Calculated properties

cassiterite (SnO₂), vacancy-vacancy pair (V_O–V_Sn), charge -1, spin 1/2, about C1 symmetry, nucleus: Sn with 6 O at 2.02 to 2.08 Å, 3.93 Å from the atom with the most spin by DFT-HSE06 (remark: the isotropic part lacks core polarization) => isotropic ¹¹⁹Sn hyperfine coupling a 19.6 MHz, axial ¹¹⁹Sn hyperfine coupling b (A∥ = a + 2b) -0.37 MHz